Computed values

Formula, Case, Theory, Remark, "Radius of the largest interstitial hole, to the nearest nucleus [Å]"
(42-61) twin–matrix interface in WC-type WC, -, DFT (r2SCAN), a lower structure may exist, 2.05
Σ39 (111) twist grain boundary in fcc Cu, -, DFT (r2SCAN), -, 1.79
Σ27 (115)[1-10] symmetric tilt grain boundary in fluorite CoSi2, -, DFT (r2SCAN), may include another fault beside the boundary; a lower structure may exist, 2.33
~[0.28 -0.32 0.39] fault (initially a 1/2[1 -1 1](2 3 1) APB) in IrAl (CsCl structure), -, DFT (r2SCAN), it slid to another displacement vector as it relaxed, 1.92
Σ77 (8-23)[11-2] symmetric tilt grain boundary in CsCl-type RuAl, -, DFT (r2SCAN), -, 2.24
asymmetric Σ3 (441)/(225) tilt boundary about [1-10] in rock-salt-structured MgO, -, DFT (r2SCAN), -, 1.98
(11-25) TB in WC-type MoP, -, DFT (r2SCAN), -, 2.22
(31-43) twin in hexagonal close-packed titanium, -, DFT (r2SCAN), r2SCAN puts another bulk phase lower; may depend on the cell's size; the boundary is a wide layer, 2.04
78° (1 -2 11)/(6 1 -11) asymmetric grain boundary in Os2Al3-type Ru2Al3, -, DFT (r2SCAN), -, 2.11
Σ3 (110) twist grain boundary in bcc Nb, -, DFT (r2SCAN), -, 1.94
Σ3 (55-1)/(117) asymmetric tilt boundary with a [1-10] tilt axis in diamond-structured Ge, -, DFT (r2SCAN), may depend on the cell's size, 3.06
the Σ67 (337)[1-10] symmetric tilt grain boundary in fcc Ag, -, DFT (r2SCAN), a lower structure may exist; may depend on the cell's size, 2.21
the (001) twin boundary in monoclinic HfO2, -, DFT (r2SCAN), may depend on the cell's size, 2.12
Σ15 (5-12)[11-2] symmetric tilt grain boundary in L12 Al3Sc, -, DFT (r2SCAN), -, 2.46
Σ33(441)[1-10] symmetric tilt GB in fcc Al, -, DFT (r2SCAN), -, 2.20
symmetric [1-100] tilt GB on the (11-24) plane in hcp Os, -, DFT (r2SCAN), -, 2.24
symmetric [1-100] tilt GB on the (11-23) plane in hcp Zr, -, DFT (r2SCAN), r2SCAN puts another bulk phase lower; a lower structure may exist; may depend on the cell's size; the boundary is a wide layer, 2.27
the Σ3 (22-1)/(001)[1-10] asymmetric tilt grain boundary in rock-salt HfN, -, DFT (r2SCAN), a lower structure may exist, 2.16
Σ29 (520)[001] symmetric tilt grain boundary in fluorite NiSi2, -, DFT (r2SCAN), a lower structure may exist; may depend on the cell's size, 2.59
the Σ17 (530)[001] symmetric tilt grain boundary in β-Sn, -, DFT (r2SCAN), r2SCAN puts another bulk phase lower; may depend on the cell's size; the boundary is a wide layer, 2.59
Σ29 (423)[11-2] symmetric tilt grain boundary in bcc W, -, DFT (r2SCAN), -, 2.16
(332)[1-10] symmetric tilt grain boundary in WSi2 with the C11b structure, -, DFT (r2SCAN), -, 2.15
non-symmetric (-3 7 -6)/(-3 1 -6) boundary between C11b MoSi2 crystallites misoriented by 47°, -, DFT (r2SCAN), a lower structure may exist, 2.20
symmetric [1-100] tilt GB on the (22-41) plane in hcp Hf, -, DFT (r2SCAN), may depend on the cell's size, 2.33
the asymmetric 105° grain boundary (-1 -7 0)/(0 0 1) in C49 ZrSi2, -, DFT (r2SCAN), -, 2.45
Σ59 (553)[1-10] symmetric tilt grain boundary in rock-salt TiC, -, DFT (r2SCAN), -, 2.15
Σ7 (111) twist grain boundary in fcc Au, -, DFT (r2SCAN), -, 2.12
(121) twin in C54-type TiSi2, with a the shortest axis and c the longest, DFT (r2SCAN), -, 2.17
Σ5 (001) twist grain boundary in diamond-cubic Si, -, DFT (r2SCAN), -, 2.56
asymmetric 35.4° grain boundary (1 -4 1)/(-11 -4 5) (Σ27) in CsCl-type RhAl, -, DFT (r2SCAN), -, 2.10
the (10-14)[1-210] symmetric tilt grain boundary in hcp Ru, -, DFT (r2SCAN), -, 2.12
asymmetric 26.5° grain boundary (7 -12 4)/(-13 -6 2) (Σ19) in bcc Mo, -, DFT (r2SCAN), -, 2.12